Formula & Symmetry & Method & Result \\
\hline
Ba$_{2}$VN$_{3}$ & Cmcm & r²SCAN & absolute value of the nuclear quadrupole coupling constant of vanadium 6.32 MHz; highest V NQR frequency 1.34 MHz \\
ScNb(PO4)2(SO4) & Cc & r²SCAN & absolute value of the nuclear quadrupole coupling constant of niobium 62.4 MHz; highest Nb NQR frequency 10.2 MHz; EFG tensor eigenvalue V$_{zz}$ for S -2.45 ×10²¹ V/m²; EFG asymmetry parameter η at the S site 0.49; absolute value of the nuclear quadrupole coupling constant of sulfur 4.11 MHz; highest S NQR frequency 2.14 MHz \\